DFT results

LaInWO6 (P-31c) was studied in r2SCAN, where its ∂Eg/∂p equals 6.4 meV/GPa, its calculated band-gap deformation potential dE_g/d ln V equals -0.79 eV, its calculated hydrostatic deformation potential of the lowest direct gap (dE/d ln V) equals -1.11 eV and its inverse volume compressibility equals 125 GPa.
BaPF (Cmcm, orthorhombic) was studied in r2SCAN, where its C11 equals 88.0 GPa, its C12 equals 47.2 GPa, its C13 equals 29.2 GPa, its C22 equals 80.4 GPa, its C23 equals 23.0 GPa and its C33 equals 86.3 GPa.